When cyclo[CH2CH2CH2CHCH] adsorbed on Ru(10-15) is calculated with rev-vdW-DF2, the ΔE_ZPE upon adsorption is -0.03 eV, the q_ads (Bader) is -0.19 e, the adsorption-induced work function change at a coverage of one adsorbate per 1.35 nm² is -0.58 eV and the largest harmonic frequency of the adsorbed species is 3028 cm-1. When the SiBr2 adsorbate on Mo(111) is calculated with rev-vdW-DF2, the ΔE_ZPE upon adsorption is 0.02 eV, the q_ads (Bader) is -0.68 e, the adsorption-induced work function change at a coverage of one adsorbate per 1.2 nm² is 0.22 eV and the largest harmonic frequency of the adsorbed species is 303 cm-1. When AlH2(Me-amd) adsorbed on Al-terminated θ-CuAl2(001) (Me-amd: N,N'-dimethylacetamidinate) is calculated with rev-vdW-DF2, the ΔE_ZPE upon adsorption is 0.03 eV, the q_ads (Bader) is -1.82 e, the adsorption-induced work function change at a coverage of one adsorbate per 1.46 nm² is -0.58 eV and the largest harmonic frequency of the adsorbed species is 3004 cm-1. We ran rev-vdW-DF2 on CHCNH2 adsorbed on Co(0001) and found that its ΔE_ZPE upon adsorption is 0.04 eV, its q_ads (Bader) is -0.60 e, its adsorption-induced work function change at a coverage of one adsorbate per 0.85 nm² is -1.00 eV and its largest harmonic frequency of the adsorbed species is 3557 cm-1. We ran rev-vdW-DF2 on the BHCl2 adsorbate on Rh(111) and found that its ΔE_ZPE upon adsorption is -0.03 eV, its q_ads (Bader) is -0.22 e, its adsorption-induced work function change at a coverage of one adsorbate per 1.01 nm² is -0.21 eV and its largest harmonic frequency of the adsorbed species is 1709 cm-1. We ran rev-vdW-DF2 on cyclo-CH(SiCl3)CHCHCHCH_ads at the Co/Si-terminated CoSi2(110) surface and found that its ΔE_ZPE upon adsorption is 0.03 eV, its q_ads (Bader) is -1.20 e, its adsorption-induced work function change at a coverage of one adsorbate per 1.21 nm² is -0.26 eV and its largest harmonic frequency of the adsorbed species is 3097 cm-1. When RuI3 on CsCl-type RuSi(110) terminated by both Ru and Si is calculated with rev-vdW-DF2, the ΔE_ZPE upon adsorption is 0.03 eV, the q_ads (Bader) is -0.87 e, the adsorption-induced work function change at a coverage of one adsorbate per 0.97 nm² is -0.33 eV and the largest harmonic frequency of the adsorbed species is 206 cm-1. When H2O adsorbed on Si-terminated tetragonal WSi2(112) is calculated with rev-vdW-DF2, the ΔE_ZPE upon adsorption is 0.08 eV, the q_ads (Bader) is -0.02 e, the adsorption-induced work function change at a coverage of one adsorbate per 1.24 nm² is -0.61 eV and the largest harmonic frequency of the adsorbed species is 3613 cm-1. We ran rev-vdW-DF2 on CO2 on Si-terminated TaSi2(10-12) (remark: the surface itself rearranges; some starts fell apart, so it may be short-lived) and found that its ΔE_ZPE upon adsorption is 0 eV, its q_ads (Bader) is -1.59 e, its adsorption-induced work function change at a coverage of one adsorbate per 1.53 nm² is 0.10 eV and its largest harmonic frequency of the adsorbed species is 1248 cm-1. When cyclo[CH2CH2CH2CH2CH2CH2CHCH] adsorbed on Al/Ir-terminated IrAl(110) is calculated with rev-vdW-DF2, the ΔE_ZPE upon adsorption is 0.03 eV, the q_ads (Bader) is -0.18 e, the adsorption-induced work function change at a coverage of one adsorbate per 1.02 nm² is -0.91 eV and the largest harmonic frequency of the adsorbed species is 2975 cm-1. When adsorbed SiI3CH2CHCH2 on the Si-terminated (011) facet of IrSi (axes chosen so that b < a < c) is calculated with rev-vdW-DF2, the ΔE_ZPE upon adsorption is 0.03 eV, the q_ads (Bader) is -0.57 e, the adsorption-induced work function change at a coverage of one adsorbate per 1.57 nm² is -0.50 eV and the largest harmonic frequency of the adsorbed species is 2999 cm-1. When SiH3CH3 adsorbed on Ni/Si-terminated NiSi(111) is calculated with rev-vdW-DF2, the ΔE_ZPE upon adsorption is -0.01 eV, the q_ads (Bader) is 0.00 e, the adsorption-induced work function change at a coverage of one adsorbate per 1.16 nm² is -0.42 eV and the largest harmonic frequency of the adsorbed species is 3019 cm-1. When cyclo[C(CH2CH3)(SiCl3)CHCHCHCH] adsorbed on Si-terminated NiSi2(111) is calculated with rev-vdW-DF2, the ΔE_ZPE upon adsorption is 0.01 eV, the q_ads (Bader) is -1.10 e, the adsorption-induced work function change at a coverage of one adsorbate per 1.54 nm² is 0.04 eV and the largest harmonic frequency of the adsorbed species is 3109 cm-1. When Al(CH3)2Br on Al-terminated Al3Ta(110) is calculated with rev-vdW-DF2, the ΔE_ZPE upon adsorption is 0.01 eV, the q_ads (Bader) is -0.85 e, the adsorption-induced work function change at a coverage of one adsorbate per 1.4 nm² is 0.10 eV and the largest harmonic frequency of the adsorbed species is 3003 cm-1. We ran rev-vdW-DF2 on SiF3I adsorbed on Si-terminated C49-TiSi2(021) (axes a < c < b) and found that its ΔE_ZPE upon adsorption is 0.02 eV, its q_ads (Bader) is -0.04 e, its adsorption-induced work function change at a coverage of one adsorbate per 1.36 nm² is 0.00 eV and its largest harmonic frequency of the adsorbed species is 945 cm-1. When SiCl3N(CH3)2 adsorbed at the Si-terminated (011) face of MnP-structured RhSi, with axes b < a < c is calculated with rev-vdW-DF2, the ΔE_ZPE upon adsorption is 0.04 eV, the q_ads (Bader) is -0.01 e, the adsorption-induced work function change at a coverage of one adsorbate per 1.58 nm² is -0.71 eV and the largest harmonic frequency of the adsorbed species is 3042 cm-1.